Simulation summary

GaAl3P4 [P-43m], Cd on Ga's site, an ordered alloy by HSE06 hybrid DFT (remark: may be too deep; not checked against measurements) → transition level above valence band (0/-1) 0.37 eV, transition level below conduction band (0/-1) 1.93 eV
orthorhombic Sb2Se3 [Pnma], interstitial Mo by r²SCAN+rVV10 with HSE06 band edges (remark: a lower state may be missing; less sure for a partly filled d or f shell) → transition level above valence band (+3/-2) 1.00 eV, transition level below conduction band (+3/-2) 0.42 eV
tetragonal SrTiO3 [I4/mcm], Al on Ti's site, net spin 2 μB at charge +1 and 1 μB at charge 0 by HISS (remark: one charge is never the lowest (negative U); depends on the cell's size; the host itself traps this carrier about as well; may include a distortion of the host itself; this method missed its lab check) → transition level above valence band (+1/0) 0.78 eV, transition level below conduction band (+1/0) 3.28 eV
wurtzite GaN [P63mc], Mn on Ga's site next to interstitial Li, in its lowest form at each charge by r2SCAN meta-GGA (remark: not checked against measurements) → transition level above valence band (+1/0) 0.96 eV, pressure coefficient of the transition level's height above the valence band (+1/0) 11 meV/GPa, pressure coefficient of the transition level's depth below the conduction band (+1/0) 25 meV/GPa
GaAl7N8 [#8], aluminum-site gold, atomically ordered alloy, substitution at the 2a Wyckoff site, 4 neighbouring N atoms, average site–N distance 1.90 Å by r²SCAN with HSE06 band edges (remark: spin-orbit coupling matters here, and is left out; less sure for a partly filled d or f shell; the host's gap may be too narrow) → transition level above valence band (+1/0) 1.29 eV, transition level below conduction band (+1/0) 3.94 eV, transition level above valence band (0/-1) 2.14 eV, transition level below conduction band (0/-1) 3.09 eV, transition level above valence band (-1/-2) 2.90 eV, transition level below conduction band (-1/-2) 2.33 eV
4H-silicon carbide, complex formed by fluorine at an interstitial site and interstitial carbon, most stable geometry for each charge state by HSE06 hybrid DFT (remark: not checked against measurements) → transition level above valence band (-2/-3) 3.00 eV, pressure coefficient of the transition level's height above the valence band (-2/-3) 15 meV/GPa, pressure coefficient of the transition level's depth below the conduction band (-2/-3) -13 meV/GPa
wurtzite zinc(II) oxide [#186], complex formed by an oxygen vacancy and zinc-site magnesium, spin magnetic moments of 0 and 1 μB in charge states +2 and +1, respectively by DD-r²SCAN (remark: one charge is never the lowest (negative U); the pair isn't bound at some charges) → transition level above valence band (+2/+1) 2.52 eV, transition level below conduction band (+2/+1) 0.83 eV
cubic zinc telluride, zinc-site nickel, most stable geometry for each charge state by r2SCAN meta-GGA (remark: not checked against measurements) → transition level above valence band (0/-1) 0.89 eV, pressure coefficient of the transition level's height above the valence band (0/-1) -26 meV/GPa, pressure coefficient of the transition level's depth below the conduction band (0/-1) 127 meV/GPa